r2SCAN meta-GGA predicts that Ni8P (I4/mmm) (remark: doubtful) has a bulk modulus of 219 GPa. DFT (PBEsol) predicts that O8P2RuSr (C2/m) has a bulk modulus of 75 GPa. SevenNet-0 (machine-learned potential) gives Al5CaNiPd (Imm2) a bulk modulus of 84 GPa. DFT (PBEsol) predicts that AsAuCa (P63mc) has a bulk modulus of 65 GPa. r2SCAN meta-GGA predicts that SrAg2SiTe3Se (P1) has a bulk modulus of 28 GPa. DFT (PBEsol) gives BaIrZr (P4/nmm) a bulk modulus of 50 GPa. DFT (PBEsol) gives Pb4SnTe5 (Immm) a bulk modulus of 45 GPa. PET-OMAD-S (machine-learned potential) predicts that ordered K0.5Na0.5SrBr3 (R3) has a bulk modulus of 18 GPa. rVV10 gives MoCl4 (molybdenum tetrachloride) (C2/m) a bulk modulus of 24 GPa. PET-OMat-S (machine-learned potential) gives Br6CsI3Rb2 (C2/m) a bulk modulus of 8 GPa. PET-OMat-S (machine-learned potential) gives C4Mo2SiZr (P3m1) a bulk modulus of 186 GPa. rVV10 gives S3TaTeW (Cm) a bulk modulus of 46 GPa.